Calculated properties

hydrogen bromide (HBr) (Fm-3m, no. 225)
functional: MS2
remark: doubtful: it includes the strain energy of another functional's geometry
energy relative to the Cmc21 structure: 1226 meV/atom